amorphous InGaO_x (In/Ga = 1/5), O atom (bonded to 3 Ga; 2.79 Å from the defect) at interstitial H (charge -1; as a hydroxyl; nearest metals Ga at 2.4 Å, Ga at 2.5 Å, In at 2.6 Å, Ga at 3.0 Å and Ga at 3.1 Å); r²SCAN (remark: such values missed their lab check; a learned potential made the glass; metals trap two of the electrons, and in HSE06 such forms are almost never as stable as charge +1); ¹⁷O QCC (C_Q) 6.09 MHz; asymmetry ηQ of the quadrupole coupling tensor 0.42
amorphous In-Zn oxide (In:Zn = 1:2), O atom (bonded to 1 In and 3 Zn; 3.26 Å from the defect) at interstitial H (charge -1; as H on metal; nearest metals Zn at 1.7 Å, In at 2.0 Å, Zn at 2.7 Å, In at 2.8 Å and Zn at 2.9 Å); HSE06 on r2SCAN geometries (remark: such values missed their lab check; a learned potential made the glass; usually not the lowest form at this charge; includes a lasting rearrangement of the glass); ¹⁷O QCC (C_Q) -2.77 MHz
amorphous InGaO_x (In/Ga = 2/1), O atom (bonded to 1 In and 2 Ga; to 2 In and 2 Ga without the defect; 2.84 Å from the defect) at interstitial H (charge -1; as a hydroxyl; nearest metals Ga at 2.4 Å, In at 2.6 Å, Ga at 2.8 Å, In at 3.0 Å and In at 3.1 Å); LAK on r2SCAN geometries (remark: such values missed their lab check; a learned potential made the glass; metals trap two of the electrons, and in HSE06 such forms are almost never as stable as charge +1); ¹⁷O QCC (C_Q) 4.24 MHz
a-InGaZnO (In:Ga:Zn = 3:1:2), O atom (bonded to 1 In and 2 Ga; 3.95 Å from the defect) at an O vacancy holding one H (charge -1; as H on metal; the missing O was bonded to 1 In and 2 Zn; nearest metals Zn at 1.8 Å, Zn at 2.0 Å, In at 2.1 Å, In at 3.3 Å and Ga at 3.4 Å); HSE06 on r2SCAN geometries (remark: such values missed their lab check; a learned potential made the glass; it may ionize in a larger cell; metals trap two of the electrons, and in HSE06 such forms are almost never as stable as charge +1); ¹⁷O QCC (C_Q) 5.20 MHz
amorphous InZnO_x (In/Zn = 1/1), O atom (bonded to 2 In and 2 Zn; 2.64 Å from the defect) at an O vacancy (charge +2; the missing O was bonded to 1 In and 3 Zn; nearest metals In at 1.9 Å, Zn at 2.2 Å, Zn at 2.6 Å, Zn at 3.0 Å and Zn at 3.3 Å); LAK on r2SCAN geometries (remark: such values missed their lab check; a learned potential made the glass; includes a lasting rearrangement of the glass; the sign means little, as η is near 1); ¹⁷O QCC (C_Q) -1.88 MHz
amorphous In-Ga-Zn oxide (In:Ga:Zn = 2:1:1), O atom (bonded to 2 In, 1 Ga and 1 Zn; 3.25 Å from the defect) at an O vacancy with one H 3.4 Å away (charge -1; as H on metal; the missing O was bonded to 3 In and 1 Zn; the metals nearest to the vacant site are Ga at 1.6 Å, In at 1.7 Å, In at 2.4 Å, Zn at 3.0 Å and In at 3.6 Å); r²SCAN (remark: such values missed their lab check; a learned potential made the glass; metals trap two of the electrons, and in HSE06 such forms are almost never as stable as charge +1); ¹⁷O QCC (C_Q) -3.71 MHz; asymmetry ηQ of the quadrupole coupling tensor 0.74
a-InGaZnO (In:Ga:Zn = 1:4:1), O atom (bonded to 3 Ga at 1.82 to 2.08 Å), non-defective cell, melt-quench realization 3; r²SCAN (remark: such values missed their lab check; a learned potential made the glass); ¹⁷O QCC (C_Q) 6.29 MHz; asymmetry ηQ of the quadrupole coupling tensor 0.15
amorphous Ga2O3, O atom (bonded to 3 Ga; 2.59 Å from the defect) at an O vacancy holding one H (charge +1; as H on metal; the missing O was bonded to 3 Ga; nearest metals Ga at 1.8 Å, Ga at 2.2 Å, Ga at 2.3 Å, Ga at 3.1 Å and Ga at 3.6 Å); r²SCAN (remark: such values missed their lab check; a learned potential made the glass); ¹⁷O QCC (C_Q) 6.34 MHz; asymmetry ηQ of the quadrupole coupling tensor 0.64
amorphous GaZnO_x (Ga/Zn = 1/1), O atom (bonded to 2 Ga and 2 Zn; 3.74 Å from the defect) at interstitial H (charge -1; as a hydroxyl; nearest metals Ga at 2.5 Å, Zn at 2.6 Å, Zn at 2.8 Å, Zn at 2.8 Å and Ga at 3.1 Å); HSE06 on r2SCAN geometries (remark: such values missed their lab check; a learned potential made the glass; metals trap two of the electrons; includes a lasting rearrangement of the glass; the sign means little, as η is near 1); ¹⁷O QCC (C_Q) 1.89 MHz
amorphous Ga-Zn oxide (Ga:Zn = 1:2), O atom (bonded to 2 Ga and 1 Zn; 3.61 Å from the defect) at an O vacancy (charge 0; the missing O was bonded to 1 Ga and 3 Zn; nearest metals Ga at 1.4 Å, Zn at 2.0 Å, Zn at 2.4 Å, Zn at 2.5 Å and Ga at 3.4 Å); r²SCAN (remark: such values missed their lab check; a learned potential made the glass; includes a lasting rearrangement of the glass); ¹⁷O QCC (C_Q) 5.93 MHz; asymmetry ηQ of the quadrupole coupling tensor 0.37
a-InGaZnO (In:Ga:Zn = 4:1:1), O atom (bonded to 4 In; 3.65 Å from the defect) at interstitial H (charge -1; as a hydroxyl; nearest metals Zn at 2.5 Å, In at 2.5 Å, In at 2.7 Å, In at 2.8 Å and In at 3.0 Å); LAK on r2SCAN geometries (remark: such values missed their lab check; a learned potential made the glass; metals trap two of the electrons, and in HSE06 such forms are almost never as stable as charge +1; includes a lasting rearrangement of the glass; the sign means little, as η is near 1); ¹⁷O QCC (C_Q) 0.85 MHz
amorphous InZnO_x (In/Zn = 2/1), O atom (bonded to 2 In and 1 Zn; 2.96 Å from the defect) at an O vacancy holding one H (charge +1; as H on metal; the missing O was bonded to 4 In; nearest metals In at 1.9 Å, In at 2.4 Å, In at 2.4 Å, In at 2.8 Å and Zn at 3.5 Å); LAK on r2SCAN geometries (remark: such values missed their lab check; a learned potential made the glass); ¹⁷O QCC (C_Q) 4.10 MHz